PBEsol run on molybdenum (Im-3m), ordered alloy with tungsten at a site fraction x = 1/16 on the molybdenum sublattice, charge-neutral Mo15W cell with Pm-3m symmetry, uniaxial tensile loading along [100], all other stress components relaxed to zero (remark: not checked against measurements; earlier instabilities weren't tested; too small to tell from the k-mesh's error) finished: change in the ideal tensile strength from the pure host's = -0.2 %